Q: What does rev-vdW-DF2 give for VTiPtSe6 (P3m1)?
A: The near-Fermi-level density of states (DOS, window half-width ≈ 0.2 eV) is 0.415 states/eV per atom, the spin polarization near the Fermi level is 46.77 % and the largest local spin magnetic moment μ_spin is 1.260 μB.

Q: What does hybrid DFT (HSE06) give for Zn7Cu (Fmmm)?
A: The near-Fermi-level density of states (DOS, window half-width ≈ 0.2 eV) is 0.250 states/eV per atom.